Computed values

antiparallel bilayer of boron phosphide in Ab Ba stacking, stacking notation starts at the bottom, capitals mark anions
functional: r²SCAN+rVV10
remark: not checked against measurements
theoretical band gap: 1.1 eV

amorphous InGaO_x (In/Ga = 2/1), In atom (with a share of the trapped electrons; neighbours O at 2.10, 2.13, 2.17 and 2.24 Å; nearest metal In at 2.99 Å; 2.02 Å from the defect) at an O vacancy (charge 0; the missing O was bonded to 3 In; nearest metals In at 1.7 Å, In at 2.0 Å, In at 2.2 Å, In at 3.2 Å and In at 3.3 Å)
functional: DFT (r2SCAN)
remark: not checked against measurements; a learned potential made the glass; with the core hole its sign may differ
initial-state In 1s binding-energy shift (relative to its element's mean in the defect-free film): 0.60 eV
initial-state In 1s binding-energy shift (relative to the same atom without the defect): 0.45 eV

aqueous conversion of [La(C2H7O7P2)(H2O)7]²⁺ (capped square antiprismatic, singlet, ligand bound by 2 phosphoryl O, protonated at alcohol O and phosphoryl O ×3) to [La(C2H7O7P2)(H2O)6]²⁺ (dodecahedral, singlet, ligand bound by 2 phosphoryl O, protonated at alcohol O and phosphoryl O ×3), balanced by liquid water; ligand, in any protonation state: 1-hydroxyethane-1,1-diphosphonate
functional: ωB97M-V/SMD//B3LYP-D4 with no outer waters
remark: not checked against measurements
standard Gibbs energy change at 25 °C: 7.1 kJ/mol

4H-SiC(000-1), with one H on each top C atom, recoil ejection of Si from the surface, kick along the outward normal to the Si atom, which has 4 Si-C bonds to the surface and lies 1.70 Å below the highest atom, 0.98 nm² cell at 0 K, one trajectory after a recoil of 17.81 eV
functional: r²SCAN molecular dynamics
magnetic moment within the Si's atomic spheres (at 4.98 fs): 0.00 μB
magnetic moment within the Si's atomic spheres (at 10.49 fs): 0.18 μB
magnetic moment within the Si's atomic spheres (at 15.54 fs): 0.26 μB
magnetic moment within the Si's atomic spheres (at 22.23 fs): 0.21 μB
magnetic moment within the Si's atomic spheres (at 30.23 fs): 0.01 μB
magnetic moment within the Si's atomic spheres (at 39.55 fs): 0.06 μB